According to r²SCAN, a (110)-oriented TiFeTe surface in F-43m (ISPIN = 1) has an IP of 3.83 eV.